Calculated properties

1. rhombohedral Al$_{5}$Bi$_{2}$P$_{3}$ in R3m, #160: AM05 near-Fermi-level density of states (DOS, window half-width ≈ 0.2 eV) 0.092 states/eV per atom
2. cubic AlRh$_{2}$Ta in Fm$\bar{3}$m, #225: MACE-MPA-0 (machine-learned potential) V/N 14.8 Å3/atom
3. hexagonal Al$_{2}$As$_{3}$Ga in P6$_{3}$mc, #186: r2SCAN ρ$_{calc}$ 4.220 g/cc, average nearest-neighbor distance 2.455 Å, length of lattice vector a 4.002 Å, lattice constant c 19.77 Å, mean bond length between the As site and its 4 nearest neighbours 2.458 Å
4. Cu2Au in Immm: r2SCAN ρ(300 K) 2.8 μΩ-cm
5. orthorhombic HfO$_{7}$Si$_{2}$Sr in Cmcm, #63: PBEsol conduction-band effective mass 0.45 mₑ
6. SrGaAlSe4 in P4/nbm: PBEsol+D3 calculated band-gap energy 1.67 eV
7. rhombohedral ordered PbSe$_{1.5}$S$_{0.5}$ in R$\bar{3}$m, #166: PBEsol calculated band-gap energy 0.00 eV
8. tetragonal Mn$_{2}$V in I4/mmm, #139: HSE06 lowest optical phonon frequency at Γ (imaginary shown as negative) 173.6 cm-1
9. TiNb2Si2C5 in P3m1: r²SCAN-L calculated band-gap energy 0.00 eV
10. HP1-silicon(IV) sulfide: DSH calculated band-gap energy 5.24 eV
11. orthorhombic AlMoTaTi in Cmm2, #35: PET-OMAD-S (machine-learned potential) V/N 16.1 Å3/atom
12. hexagonal HfPRh in P$\bar{6}$2m, #189: WC (remark: doubtful: it includes the strain energy of another functional's geometry) formation energy from the elements -1.22 eV atom⁻¹
13. thortveitite-type indium digermanate in C2/m, #12, +1.2% shear strain between [100] and [010]: DD-RSH-CAM calculated minimum direct band gap 5.652 eV [experiment: unstrained In2Ge2O7 (C2/m): band gap = 4.43 eV]
14. trigonal CsInO$_{8}$W$_{2}$ in P$\bar{3}$m1, #164, -2% biaxial strain in the (10-10) plane: r2SCAN lattice constant c 7.959 Å, ρ$_{calc}$ 5.184 g/cc, average nearest-neighbor distance 1.913 Å, shortest In–neighbor distance in the first coordination shell 2.121 Å, d$_{max}$ from In to its first coordination shell 2.132 Å, lattice strain perpendicular to the (10$\bar{1}$0) planes 1.271 %
15. rocksaline MgMoN$_{2}$, +4.5% shear strain between [0001] and [11-20]: r2SCAN lowest optical phonon frequency at Γ (imaginary shown as negative) 119.9 cm-1, mean electronic dielectric constant ε$_{∞}$ 11.20, static refractive index n(0) averaged over directions 3.346
16. orthorhombic ordered In$_{0.8}$Al$_{0.2}$P in Imm2, #44: PET-MAD-S 1.6 (machine-learned potential) G$_{VRH}$ 33.18 GPa, Hill Young's modulus E$_{H}$ 85.40 GPa, Poisson's ratio (Voigt–Reuss–Hill average) 0.287, Vickers hardness predicted by an empirical model 5.010 GPa, v$_{L}$ (polycrystal) 5.064 km s⁻¹, polycrystalline transverse sound velocity 2.767 km s⁻¹
17. hexagonal B$_{6}$Hf$_{2}$Ti in P6/mmm, #191: PET-OMat-S (machine-learned potential) (remark: without LO-TO splitting) top zone-centre optical mode 854 cm-1
18. tetragonal MoNb$_{2}$Zn in P4/mmm, #123, -2.25% uniaxial strain along [110], other dimensions held: rSCAN (remark: doubtful) mean Fermi speed 4.375 10⁵ m/s
19. tetragonal NiTi$_{2}$ in I4/mmm, #139: EAM (force field) (remark: without LO-TO splitting) top zone-centre optical mode 272 cm-1
20. orthorhombic ordered Rb$_{0.5}$K$_{0.5}$BrF in Cmcm, #63, +3% biaxial strain in the (100) plane: PBEsol V/N 26.0 Å3/atom
21. WGe2 in I4/mmm, +1% biaxial strain in the (001) plane: OFR2 near-Fermi-level density of states (DOS, window half-width ≈ 0.2 eV) 0.239 states/eV per atom, mean Fermi speed 4.329 10⁵ m/s, strain energy E$_{s}$ 2.809 meV per atom, mean in-plane normal stress in the tension-positive convention 4.032 GPa
22. tetragonal AgS$_{2}$Sc in P$\bar{4}$2$_{1}$m, #113: PET-OMAD-S (machine-learned potential) C$_{44}$ 41.41 GPa, Poisson's ratio (Voigt–Reuss–Hill average) 0.291, v$_{L}$ (polycrystal) 5.072 km s⁻¹, polycrystalline transverse sound velocity 2.754 km s⁻¹, elastic Debye temperature θ$_{D}$ 346.2 K
23. tetragonal CuGaNb$_{4}$ in I422, #97: PBEsol C$_{33}$ 286.4 GPa, C$_{44}$ 119.0 GPa, Poisson's ratio (Voigt–Reuss–Hill average) 0.284, v$_{L}$ (polycrystal) 6.008 km s⁻¹, polycrystalline transverse sound velocity 3.299 km s⁻¹, elastic Debye temperature θ$_{D}$ 432.9 K
24. TiGe3C4 in P3m1: GFN1-xTB (tight binding) V/N 12.2 Å3/atom
25. YNi4Sn in Cmmm: WC (remark: doubtful: it includes the strain energy of another functional's geometry) formation energy from the elements -0.41 eV atom⁻¹
26. tetragonal Cu$_{2}$InSiSr$_{2}$ in P4mm, #99: PET-OMat-S (machine-learned potential) formation energy from the elements -0.25 eV atom⁻¹
27. wurtzite AlP in P63mc, -0.8% biaxial strain in the (0001) plane: r2SCAN V/N 20.2 Å3/atom
28. chalcopyrite magnesium silicon arsenide: r2SCAN C$_{44}$ 47.81 GPa, highest zone-center phonon frequency of the computed cell 393.0 cm-1, Poisson's ratio (Voigt–Reuss–Hill average) 0.289, v$_{L}$ (polycrystal) 5.529 km s⁻¹, polycrystalline transverse sound velocity 3.012 km s⁻¹, elastic Debye temperature θ$_{D}$ 349.9 K
29. trigonal LaNS$_{2}$Sc$_{2}$ in P$\bar{3}$m1, #164: r2SCAN near-Fermi-level density of states (DOS, window half-width ≈ 0.2 eV) 0.340 states/eV per atom
30. hexagonal GaMgZn in P6$_{3}$/mmc, #194: r2SCAN V/N 17.3 Å3/atom
31. orthorhombic TaW in Cmmm, #65: PET-OMAD-S (machine-learned potential) G$_{VRH}$ 64.82 GPa, Hill Young's modulus E$_{H}$ 177.9 GPa, Poisson's ratio (Voigt–Reuss–Hill average) 0.372, v$_{L}$ (polycrystal) 4.170 km s⁻¹, polycrystalline transverse sound velocity 1.881 km s⁻¹, elastic Debye temperature θ$_{D}$ 247.9 K
32. monoclinic CoIrSb$_{2}$Te$_{2}$ in P2$_{1}$, #4: LDA+U (remark: doubtful: the gap is so narrow that the bands may be inverted) directional harmonic mean hole mass ⟨1/m$_{h}$*⟩⁻¹ 0.231 mₑ